## clean copper (111) surface, Si2Cl6 adsorbed, 0.88 nm² cell, gas at 10 Pa
transition-state theory on r²SCAN+rVV10 results
remark: a lower, reacted state exists
base-10 logarithm of the equilibrium fractional coverage of the intact adsorbate at 250 °C, without reactions: -7.3

## HfO2 in the monoclinic P21/c structure with 3.12% O-site vacancies, uncompensated, clamped to the polar phase's (111) plane at -2% biaxial strain, in its own lowest orientation, Hf32O62 cell
DFT (PBEsol) results
remark: not checked against measurements; the monoclinic phase is strongly distorted
theoretical E_gap (counting any defect levels): 1.2 eV

## alpha-Al2O3 (#167), Be–vacancy defect pair (BeAl–VAl), in the lowest form on its migration path
hybrid DFT (HSE06) results
remark: the pair may not be bound; a rival form or path lies close; not checked against measurements
lowest of the three principal elastic dipole components, charge -4, Fermi level pinned to the VBM (positive = lattice dilation): -2.3 eV
middle principal elastic dipole moment at charge -4, Fermi level at VBM (sign convention: positive expands the crystal): 17.2 eV
highest principal component of the elastic dipole tensor, P_max (charge state -4, Fermi level at the valence band maximum, positive for expansion of the host): 21.6 eV

## thermal atomic layer deposition of Rh on Rh(111) using [RhCl(CO)2]2 and N2H4, doses: 10 Pa for 2 s then 100 Pa for 10 s, with 5 s purges
a mean-field microkinetic model on r²SCAN+rVV10//rev-vdW-DF2 (worse than guessing on published processes) results
remark: this model missed its lab check; the model has no sink for the precursor's carbon, so any that stays limits growth; the slab's lower magnetic state isn't used; self-limited growth
net Rh GPC at 200 °C: 1.0 atoms/nm²
net Rh GPC at 300 °C: 3.9 atoms/nm²